formula	symmetry	system	functional	remark	combined contribution of all sodium atoms to the net spin magnetisation [electrons]	combined contribution of all oxygen atoms to the net spin magnetisation [electrons]	combined contribution of all scandium atoms to the net spin magnetisation [electrons]	combined contribution of all strontium atoms to the net spin magnetisation [electrons]	combined contribution of all titanium atoms to the net spin magnetisation [electrons]
tetragonal SrTiO3	I4/mcm	Na on Sr's site next to Sc on Ti's site, charge -1, spin 1/2, about C1 symmetry	PBEsol on HSE06 geometries	this charge is never the stable one; some of the distortion may be the host's own	0.00	1.08	0.00	-0.01	-0.07